First-principles data

At the r²SCAN level, a-Si–Na–P–B–O (19.1 at.% Si, 7.4 at.% Na, 5.9 at.% P, 4.4 at.% B and 63.2 at.% O) (remark: a learned potential made the glass) shows a low-frequency dielectric constant of 4.78.
According to r²SCAN, a-Hf–Y–Al–O (16.5 at.% Hf, 10.3 at.% Y, 9.9 at.% Al and 63.3 at.% O) (remark: a learned potential made the glass) has a low-frequency dielectric constant of 16.3.
At the r²SCAN level, a-Si–Mg–B–O (20.5 at.% Si, 10.6 at.% Mg, 6.8 at.% B and 62 at.% O) (remark: a learned potential made the glass) shows a low-frequency dielectric constant of 5.39.
At the r²SCAN level, amorphous Ta47Hf37Nb16 oxide (remark: a learned potential made the glass) shows a low-frequency dielectric constant of 20.0.
At the r²SCAN level, amorphous Hf42Si30Al28 oxide (remark: a learned potential made the glass) shows a low-frequency dielectric constant of 10.5.
According to r²SCAN, a-Al–La–Hf–Zr–O (12.3 at.% Al, 11.2 at.% La, 10.4 at.% Hf, 3.4 at.% Zr and 62.8 at.% O) (remark: a learned potential made the glass) has a low-frequency dielectric constant of 18.0.
According to r²SCAN, a-Hf–Al–Zr–O (22.5 at.% Hf, 7.6 at.% Al, 4.5 at.% Zr and 65.4 at.% O) (remark: a learned potential made the glass) has a low-frequency dielectric constant of 16.3.
At the r²SCAN level, a-Si–P–Mg–O (23.8 at.% Si, 5.4 at.% P, 4.8 at.% Mg and 66 at.% O) (remark: a learned potential made the glass) shows a low-frequency dielectric constant of 4.65.
At the r²SCAN level, a-Si–B–O–N (21 at.% Si, 17.9 at.% B, 45.9 at.% O and 15.3 at.% N) (remark: a learned potential made the glass) shows a low-frequency dielectric constant of 4.25.
According to r²SCAN, a-GeSiSeS (atomic ratio Ge:Si:Se:S = 15:24:51:10) (remark: a learned potential made the glass) has a low-frequency dielectric constant of 8.44.
At the r²SCAN level, a-Zr–Ti–O (17 at.% Zr, 16.3 at.% Ti and 66.7 at.% O) (remark: a learned potential made the glass) shows a low-frequency dielectric constant of 25.5.
At the r²SCAN level, a-SiCN:H (33 at.% Si, 11 at.% C, 28 at.% N and 28 at.% H, 2.465 g/cm3) (remark: a learned potential made the glass) shows a low-frequency dielectric constant of 7.63.
At the r²SCAN level, a-Hf–Sr–Al–O–N (29.3 at.% Hf, 7.4 at.% Sr, 2.3 at.% Al, 43.9 at.% O and 17.1 at.% N) (remark: a learned potential made the glass) shows a low-frequency dielectric constant of 19.9.
According to r²SCAN, a-Al–Ba–Zr–O (22.2 at.% Al, 10.1 at.% Ba, 8.1 at.% Zr and 59.6 at.% O) (remark: a learned potential made the glass) has a low-frequency dielectric constant of 11.8.
According to r²SCAN, amorphous Ge31S54Te15 (remark: a learned potential made the glass) has a low-frequency dielectric constant of 7.92.
According to r²SCAN, a-Sn–W–In–O (24.2 at.% Sn, 4.8 at.% W, 3.2 at.% In and 67.7 at.% O) (remark: a learned potential made the glass) has a low-frequency dielectric constant of 15.4.
At the r²SCAN level, a-Al–Si–Hf–Zr–O–N (15.7 at.% Al, 12.5 at.% Si, 8.5 at.% Hf, 3.6 at.% Zr, 33.4 at.% O and 26.3 at.% N) (remark: a learned potential made the glass) shows a low-frequency dielectric constant of 11.6.
At the r²SCAN level, a-Y–Al–O (24.4 at.% Y, 15.6 at.% Al and 60 at.% O) (remark: a learned potential made the glass) shows a low-frequency dielectric constant of 14.2.
At the r²SCAN level, a-Zr–Hf–O (19.7 at.% Zr, 13.7 at.% Hf and 66.7 at.% O) (remark: a learned potential made the glass) shows a low-frequency dielectric constant of 22.8.
At the r²SCAN level, a-Hf–Nb–Si–O (25 at.% Hf, 5.2 at.% Nb, 2.3 at.% Si and 67.5 at.% O) (remark: a learned potential made the glass) shows a low-frequency dielectric constant of 17.9.
At the r²SCAN level, a-Ti–Si–Hf–O (17.7 at.% Ti, 12.7 at.% Si, 3 at.% Hf and 66.7 at.% O) (remark: a learned potential made the glass) shows a low-frequency dielectric constant of 12.3.
At the r²SCAN level, a-Sb2SeS (remark: a learned potential made the glass) shows a low-frequency dielectric constant of 29.6.
According to r²SCAN, amorphous Ge35As17Te48 (remark: a learned potential made the glass) has a low-frequency dielectric constant of 21.9.
According to r²SCAN, amorphous In42Zn25Sn20Zr13 oxide (remark: a learned potential made the glass) has a low-frequency dielectric constant of 16.3.